Simulation summary

| Crystal | Case | Theory | Remark | E(+1/0) − E$_{V}$, with E$_{V}$ of Si [eV] | (+1/0) charge transition level below the CBM of Si [eV] | Trap energy E$_{T}$ − E$_{V}$ for the +1/0 transition, with respect to the a-SiO$_{2}$ valence band [eV] | CTL (+1/0) depth below the a-SiO$_{2}$ CBM [eV] |
|---|---|---|---|---|---|---|---|
| an O vacancy near the interface of SiO2 on Si(001) under 1.5% biaxial tension | 2.7 Å into the amorphous SiO2 from interface 1, at a site bonded to 2 Si | HSE06 | one site in one model; one charge is only metastable; this method missed its lab check | -3.08 | 3.96 | 0.61 | 6.86 |